Simulation summary

Formula  Space group  experiment  Method  Bulk modulus K [GPa]
monoclinic CoPS4  C2/m  -  rVV10  50
Sr5SSe4  I4/mmm  -  MACE-MPA-0 (machine-learned potential)  43
rhombohedral ZnAlAsSe  R3m  -  DFT-PBEsol  68
triclinic CaZn3Bi2N6  P1  -  DFT-PBEsol  116
tetragonal V3Ta5  P4/mmm  -  hybrid DFT (HSE06)  200
CuAu-ordered InCuS2  P-4m2  InCuS2 (chalcopyrite, I-42d): bulk modulus = 71.1 GPa  hybrid DFT (HSE06)  69
Ca2MgAl3  R-3m  -  PET-MAD-S 1.6 (machine-learned potential)  45
MgCuSn  F-43m  -  PET-OMAD-S (machine-learned potential)  67
MgLaCu2P2  P-3m1  -  hybrid DFT (HSE06)  89
tetragonal SrAlLaIn  P4mm  -  hybrid DFT (HSE06)  39
Mg4AsSe2Cl  I4/mmm  -  PET-OMAD-S (machine-learned potential)  53
hexagonal CsSrCO3F  P-6m2  -  DFT-PBEsol  47